DFT results

manganese(III) phosphate [No. 15]
functional: r²SCAN+U
manganese 3d occupation number per atom: 4.9
occupied Mn 3d band center relative to the valence band maximum: -3.20 eV
phosphorus 3p occupation number per atom: 1.0
occupied P 3p band center relative to the valence band maximum: -5.39 eV
oxygen 2p occupation number per atom: 5.0
occupied O 2p band center relative to the valence band maximum: -3.12 eV

La2MgZn3Ge4 [P-4m2]
functional: DFT-r2SCAN
imaginary dielectric function ε2 (interband only) at 3 eV: 20
imaginary dielectric function ε2 (interband only) at 5 eV: 7.1

Fe(AsF3)2(AsF6)2 [No. 14]
functional: r²SCAN+U+rVV10
calculated E_gap: 3.37 eV

Sc3SeS3 [No. 214]
functional: DFT-r2SCAN
imaginary dielectric function ε2 (interband only) at 3 eV: 8.2
imaginary dielectric function ε2 (interband only) at 5 eV: 7.2

LiPd2Tl [No. 139]
functional: DFT-r2SCAN
unscreened Drude plasma energy: 6.53 eV
smallest principal Drude plasma energy ħω_p: 5.43 eV
energy of the lowest plasmon mode: 8.91 eV
localized surface plasmon resonance quality factor −ε1/ε2 at 633 nm: 0.62
solar-weighted absorptance of an optically thick sample: 33 %
visible light transmittance of a 10 nm film: 35 %

Zn2GaAl6 [C2/m]
functional: DFT-r2SCAN
electric field gradient Vzz at Zn: -2.32 ×10²¹ V/m²
asymmetry parameter of the electric field gradient at Zn: 0.15
Zn quadrupolar coupling constant CQ (absolute value): 6.86 MHz
maximum zinc nuclear quadrupole resonance (NQR) frequency: 2.05 MHz
electric field gradient Vzz at Ga: -6.77 ×10²¹ V/m²
asymmetry parameter of the electric field gradient at Ga: 0.67

Y2TeS [No. 160]
functional: r²SCAN+rVV10
absorption cross section per unit volume of a small sphere in water from 400 to 700 nm: 23 μm²/μm³
absorption cross section per unit volume of a small sphere in water from 700 to 1350 nm: 7.4 μm²/μm³

HfTaCu [No. 129]
functional: DFT-r2SCAN
Hf 5d PDOS at EF (states/eV/Hf atom): 0.85
Ta 5d PDOS at EF (states/eV/Ta atom): 0.96
Cu 3d PDOS at EF (states/eV/Cu atom): 0.071

NbPd3Al2 [No. 123]
functional: DFT-r2SCAN
plasma frequency: 6.34 eV
Fermi velocity vF (rms): 6.31 ×10⁵ m/s
electrical resistivity times electron MFP: 8.25 ×10⁻¹⁶ Ω m²
minimum plasma energy ħω_p: 5.42 eV
maximum plasma frequency: 6.75 eV
resistivity scaling figure of merit ρλ for the best axis: 7.10 ×10⁻¹⁶ Ω m²

ZrTiRh2 [Cmcm]
functional: DFT-r2SCAN
real part of the relative permittivity at 633 nm: 3.9
imaginary permittivity ε″ at 633 nm: 23

Ba3Sc2O5Br2 [I4/mmm]
functional: r²SCAN+rVV10 shifted to the HSE06 gap
direct-transition absorption onset at α = 1 × 10⁴ cm⁻¹: 5.48 eV
calculated E_onset − Eg: 0.24 eV
direct-transition absorption onset at α = 10 × 10⁴ cm⁻¹: 5.99 eV
α_dir(589 nm): 0.00 per μm
ideal PCE at 0.5 μm absorber thickness (direct transitions only): 0.0 %

Hf2Ni3Pt3 [No. 47]
functional: DFT-r2SCAN
formation enthalpy: -0.84 eV per atom

SrTi4O8 [No. 12]
functional: r²SCAN+U shifted to the HSE06 gap
calculated E_onset − Eg: 0.29 eV
direct-transition absorption onset at α = 10 × 10⁴ cm⁻¹: 1.70 eV
α_dir(589 nm): 12 per μm
ideal PCE at 0.5 μm absorber thickness (direct transitions only): 22.0 %

La5CoZn2 [No. 55]
functional: DFT-r2SCAN
zinc 3d occupation number per atom: 9.9
occupied Zn 3d band center relative to the Fermi level: -7.07 eV

La3RhSn5 [No. 189]
functional: DFT-r2SCAN
La 5d PDOS at EF (states/eV/La atom): 0.79
La 4f PDOS at EF (states/eV/La atom): 0.11
Rh 4d PDOS at EF (states/eV/Rh atom): 1.08
Sn 5s PDOS at EF (states/eV/Sn atom): 0.10
Sn 5p PDOS at EF (states/eV/Sn atom): 0.40

CuZnSb2 [P-3m1]
functional: DFT-r2SCAN
DOS at the Fermi level (SOC included): 0.45 per eV per atom